First-principles data

compound	symmetry	case	functional	remark	result	experimental value
CrO₅P	P4/n	-	r2SCAN+U	-	calculated density 3.35 g/cm3; energy relative to the most stable decomposition products 27 meV/atom	-
(101)-oriented BiSrCs surface	Pnma	-	r2SCAN+rVV10	-	ionization potential (IP) 2.40 eV	-
Zn3HfS5	P3m1	-	r2SCAN+rVV10	-	calculated density 4.80 g/cm3; energy relative to the most stable decomposition products 161 meV/atom; E_coh per atom 4.10 eV/atom; density of states at the Fermi energy 0.26 per eV per atom	-
PtPdCo₆	P4/mmm	-	r2SCAN meta-GGA	-	heat of formation 0.01 eV/atom	-
BiGaCdSe	P6₃mc	-	r2SCAN+rVV10	-	calculated density 6.52 g/cm3; energy relative to the most stable decomposition products 23 meV/atom; E_coh per atom 2.74 eV/atom; density of states at the Fermi energy 0.01 per eV per atom	-
CNF₅	P1	-	r2SCAN+D4	-	calculated density 2.25 g/cm3; energy relative to the most stable decomposition products 372 meV/atom	-
Fe₂TiO₅ (iron(III) titanate)	Cc	-	HSE06 hybrid DFT	-	heat of formation -2.24 eV/atom	Fe2TiO5 (pseudobrookite, Cmcm): formation enthalpy = -1753.5 kJ/mol (298 K)
RbBH₄ (rubidium tetrahydridoborate)	P4₂/nmc	-	r2SCAN meta-GGA	-	magnetic moment per atom 0.00 Bohr magnetons per atom	-
Mg4V3O7	I4/mmm	-	r2SCAN+U	-	energy gain ΔE of the spin-spiral (SS) state vs. the lowest collinear state 0.0 meV per magnetic atom; deviation from collinearity of the nearest mutually rotated spins in the spin spiral 0.00 deg; twist rate of the spin spiral 0 ° per nm	-
Ni6ZnSn	P-6m2	-	r2SCAN meta-GGA	the magnetic order is undecided	magnetic moment per atom 0.00 Bohr magnetons per atom	-
SnHgSr₂	Fm3̄m	-	r2SCAN+rVV10	-	calculated density 6.42 g/cm3; energy relative to the most stable decomposition products -43 meV/atom; E_coh per atom 2.78 eV/atom	-
CuFe₁₆Ti₄Hf₃	P4̄3m	-	r2SCAN meta-GGA	-	bulk modulus K 149 GPa	-
ZrGaGe6	Pmma	-	r2SCAN meta-GGA	-	heat of formation -0.10 eV/atom	-
Mg₂SiO₄ (dimagnesium silicate)	Pbam	(021) face	r2SCAN meta-GGA	-	E_surf 1.29 J/m^2	-
(001)-oriented W₃Mn₁₁N₁₄ surface	C2	-	r2SCAN meta-GGA	-	E_surf 1.72 J/m^2	-
FeTaSi	Ama2	-	r2SCAN meta-GGA	-	maximum spin polarization of the current over all directions 8 %; maximal altermagnetic spin-splitting energy 0.43 eV; average altermagnetic spin splitting 0.071 eV; energy gain of the most stable altermagnetic configuration over the lowest non-altermagnetic one 10.3 meV per magnetic atom	-